Nb3Cu intermetallic (space group Pm-3n) by mBEEF => volume 16.2 Å³ per atom
CdZnS2 (cadmium zinc sulfide) (space group P-4m2), -0.8% uniaxial strain along [001] by DFT-r2SCAN => volume 22.3 Å³ per atom
Zn3CaSeTe3 (space group R3m), -0.8% biaxial strain in the (0001) plane by DFT (LDA) => volume 28.6 Å³ per atom
KVCl3 (potassium vanadium chloride) (space group P6_3/mmc) by DFT-r2SCAN (remark: not the ground state) => volume 25.5 Å³ per atom